First-principles data

LAK + Boltzmann transport with a constant mean free path run on orthorhombic Pd2Ca2Ge (Fdd2), crystal structure from r2SCAN, cell edges c, a, b in order of increasing length (remark: not checked against measurements) finished: transverse orbital magnetoresistance ratio averaged over three axes for field times mean free path of 100 T nm = 4.1 %, transverse orbital magnetoresistance ratio averaged over three axes for field times mean free path of 1000 T nm = 150 %, orbital LMR at B × MFP = 100 T nm (mean of three axes) = 1.6 %, orbital LMR at B × MFP = 1000 T nm (mean of three axes) = 18 %
r2SCAN + Boltzmann transport with a constant mean free path run on hexagonal Mg2Ca (P63/mmc), r2SCAN-relaxed structure (remark: not checked against measurements) finished: transverse orbital magnetoresistance ratio averaged over three axes for field times mean free path of 100 T nm = 6.3 %, transverse orbital magnetoresistance ratio averaged over three axes for field times mean free path of 1000 T nm = 120 %, orbital LMR at B × MFP = 100 T nm (mean of three axes) = 2.6 %, orbital LMR at B × MFP = 1000 T nm (mean of three axes) = 31 %
r2SCAN + Boltzmann transport with a constant mean free path run on Ba2Pd5Ge4 (Cmce), r2SCAN structure, axes c < a < b (remark: not checked against measurements) finished: transverse orbital magnetoresistance ratio averaged over three axes for field times mean free path of 100 T nm = 3.7 %, transverse orbital magnetoresistance ratio averaged over three axes for field times mean free path of 1000 T nm = 67 %, orbital LMR at B × MFP = 100 T nm (mean of three axes) = 1.4 %, orbital LMR at B × MFP = 1000 T nm (mean of three axes) = 18 %
HSE06 + Boltzmann transport with a constant mean free path run on tetragonal Ru2CaGe2 (I4/mmm), r2SCAN-relaxed structure (remark: not checked against measurements) finished: transverse orbital magnetoresistance ratio averaged over three axes for field times mean free path of 100 T nm = 1.3 %, transverse orbital magnetoresistance ratio averaged over three axes for field times mean free path of 1000 T nm = 51 %, orbital LMR at B × MFP = 100 T nm (mean of three axes) = 0.31 %, orbital LMR at B × MFP = 1000 T nm (mean of three axes) = 4.8 %